Compound & Space group & Case & Functional & Remark & Result \\
\hline
clean Si(111)-2×2 with adatoms & - & reaction NH3(g) → NH2* + H* (dissociative adsorption; NH2 goes to the Si adatom and H to the Si rest atom) at an adatom and the nearest rest atom (bare Si and bare Si), 1.54 nm² cell & r2SCAN+rVV10 & its k-points omit Γ, so the gap may be too wide & highest occupied orbital energy E$_{HOMO}$ of the unreacted slab (vacuum level at zero) -5.13 eV; lowest unoccupied eigenvalue of the slab prior to the step (E$_{vac}$ = 0) -4.34 eV \\
Mo & Im-3m & free-standing 1.82 nm thick (111) film, 20 atomic layers, 300 K, current along [10-1] & PBEsol + non-self-consistent spin-orbit coupling on rescaled r2SCAN geometries & not checked against measurements & G$_{ball}$/W 9.27 G₀/nm; ballistic conductance normalised to cross-sectional area 0.398 ×10¹⁵ S/m²; ballistic G/A as a fraction of the bulk value 0.325; conductivity relative to bulk at the same constant relaxation time 0.132 \\
In-doped wurtzite AlN with In on 25% of cation sites & - & stress-free, one quasi-random Al36In12N48 cell & DFT-HSE06 & the same calculation in r2SCAN+rVV10 missed its lab check & ε∞ (E ⊥ c) 4.64; optical dielectric constant along the c-axis 4.82 \\
gaseous SiBr2I & - & name: dibromoiodosilyl radical & r2SCAN-D4//ωB97X-D3(BJ) & - & adiabatic ionisation energy 7.56 eV \\
CrTa$_{2}$B$_{2}$ & #127 & r2SCAN structure & DFT-PBEsol & - & ρ₀λ product along a (constant mean free path approximation) 33.4 ×10⁻¹⁶ Ω m²; ρ₀λ product along c (constant mean free path approximation) 18.8 ×10⁻¹⁶ Ω m²; resistivity-mean free path product ρλ in the constant-λ approximation (from the orientationally averaged conductivity) 26.5 ×10⁻¹⁶ Ω m² \\
an O vacancy in a stack of orthorhombic Hf0.5Zr0.5O2 between TiN(111) electrodes & - & 1.1 Å from the electrode's outer plane at interface 1, at a site bonded to 3 Ti + 1 Zr, 6.3×10¹³ per cm² & LAK & one site in one model; not checked against measurements & defect formation energy for electrons exchanged with the electrode Fermi level, with respect to O$_{2}$ molecules 5.58 eV; energy cost of moving oxygen from this site to an interstitial site deep in the electrode (negative when favourable) 7.09 eV; scavenging energy for moving this site's O into an existing N vacancy in the electrode (negative = favourable) 0.82 eV; segregation energy of this site's O to the nearer interface (negative = segregation favored) -0.25 eV \\
B20 CoSi & P213 & Cu on Co's site & RPBE & not checked against measurements & lowest principal value of the force dipole tensor (positive when it dilates the crystal) 3.0 eV; middle principal value of the elastic dipole tensor P$_{ij}$ (positive = expands the crystal) 3.0 eV; largest eigenvalue of the defect force-dipole tensor (positive when the defect expands the lattice) 5.1 eV \\
amorphous InGaZnO$_{4}$ with an OH coverage of 6.9 nm⁻² & - & etch step HF(g) → F (on 1 Ga) + H (on 1 O) (HF splitting its H-F bond, starting over Ga and O), 1.16 nm² cell & ωB97M-V//r2SCAN+rVV10 & not checked against measurements; one patch of a glass that a learned potential made; the surface is metastable, as it has a lower form & activation energy from the adsorbed state 0.34 eV; E$_{TS}$ − E$_{separated}$ reactants -0.41 eV; activation barrier in the reverse direction 0.47 eV \\
single Al atom on free-standing ML 1T-ZrS$_{2}$ with a top-bottom S vacancy pair at the shortest possible separation & - & - & r2SCAN+rVV10 & this method missed its lab check; the empty opening is metastable & depth of the deepest binding site below the free-atom energy (positive if bound) 2.92 eV; E$_{TS}$ (through-sheet penetration, free atom = 0) -2.07 eV; adsorption energy at the most stable site relative to bulk Al, negative if more stable than the bulk 0.81 eV; transition-state energy for passing through the sheet, relative to bulk Al 1.66 eV; ΔE$_{min}$ (ref. adatom on pristine sheet) -0.42 eV; transition-state energy for passing through the sheet, relative to an adatom on the pristine sheet 0.43 eV \\
surface decomposition of SiCl$_{3}$CH$_{3}$* to SiCl$_{2}$CH$_{3}$* + Cl* on the Si termination of Mo$_{3}$Si(110) & - & - & harmonic transition-state theory on rev-vdW-DF2 & this method missed its lab check on barriers & log10 of the forward rate coefficient in s⁻¹ at 200 °C 8.4; log10 of the forward rate coefficient in s⁻¹ at 300 °C 9.0; log10 of the forward rate coefficient in s⁻¹ at 400 °C 9.4; log10 of the reverse rate coefficient in s⁻¹ per surface site at 300 °C, for unit coverages of the reacting species 1.5; base-10 logarithm of the reactive sticking coefficient at 300 °C -3.3 \\
O vacancy in amorphous In–Zn–O with a cation ratio In:Zn of 5:1 & - & 174-atom sample no. 2, Fermi level at the conduction band minimum, against ½O2 & DFT-r2SCAN & a learned potential made the glass; not checked against measurements & E$_{f}$ at the most stable site (q = +2) 1.03 eV; E$_{f}$ at the most stable site (q = 0) 2.21 eV \\
a 2-atom Zn cluster on bare α-Al2O3(0001) & - & lowest form found, unreacted with the surface & HSE06+D3(BJ)//r2SCAN+rVV10 & the same calculation in r2SCAN+rVV10 missed its lab check; a much lower form may have been missed; the program warned about an electronic state & per-atom dissociation energy of the supported cluster into isolated adatoms 0.21 eV; detachment energy of one atom to an isolated adatom 0.42 eV \\
pristine Ru(0001) & - & reaction RuCpEt(CO)2 → Ru(C5H5)Et(CO)* + CO* (RuCpEt(CO)2 = dicarbonyl(cyclopentadienyl)(ethyl)ruthenium), 1.01 nm² cell & RPBE//r2SCAN+rVV10 & not checked against measurements & E(adsorbed products) − E(separated reactants), with the surface annealed -0.90 eV \\
*CH$_{3}$Cl → *CH$_{3}$ + *Cl on the Ni/Si-terminated NiSi(111) facet & - & - & harmonic transition-state theory on rev-vdW-DF2 & this method missed its lab check on barriers & log10 of the forward rate coefficient in s⁻¹ at 200 °C 8.8; log10 of the forward rate coefficient in s⁻¹ at 300 °C 9.5; log10 of the forward rate coefficient in s⁻¹ at 400 °C 10.1; log10 of the reverse rate coefficient in s⁻¹ per surface site at 300 °C, for unit coverages of the reacting species -11.6; base-10 logarithm of the reactive sticking coefficient at 300 °C -2.1 \\
amorphous phase of In-Ga-Zn-O with 2:1:1 cation stoichiometry & - & In atom (bonded to 6 O; 3.80 Å from the defect) at interstitial H (charge +1; as a hydroxyl; nearest metals Zn at 2.5 Å, In at 2.7 Å, In at 2.8 Å, In at 3.2 Å and In at 3.2 Å) & HSE06 on r2SCAN geometries & such values missed their lab check, which had only other elements; a learned potential made the glass & ¹¹⁵In quadrupole coupling C_Q (eQV_zz/h) -253 MHz \\
amorphous In-Ga-Zn oxide (In:Ga:Zn = 5:1:3) & - & O atom (neighbours In at 2.13 Å (which has 6 O), In at 2.25 Å (5 O), In at 2.28 Å (6 O), In at 2.30 Å (6 O)), defect-free, quenched sample 2, 1 eV broadening, energy scale calibrated to ZnO's measured peak & LAK with a full core hole on r2SCAN geometries & not checked against measurements; a learned potential made the glass & X-ray absorption cross-section σ at O K-edge peak 1 of 4 1.02 Mb; σ$_{peak}$ (O K-edge, 2nd of 4 peaks) 0.79 Mb; peak absorption cross section σ$_{peak}$ at the oxygen K edge (3rd peak out of 4) 0.74 Mb; maximum cross-section of the 4th of 4 peaks in the O K-edge absorption spectrum 0.45 Mb \\